DFT results

compound  symmetry  theory  remark  result
SrSnN₂O₈  C2/m  WC  doubtful: it includes the strain energy of another functional's geometry  formation energy per atom -0.9 eV per atom
Sr2Pd3  Immm  AM05  -  calculated bandgap energy 0.0 eV
Sr₂CaNi₃Si₆  C2/m  DFT-PBEsol  -  average volume per atom 18 A^3/atom
LaAuPd₂  R3m  hybrid DFT (HSE06)  -  wavenumber of the lowest-lying optical phonon at the Brillouin zone centre (negative if imaginary) 32.73 1/cm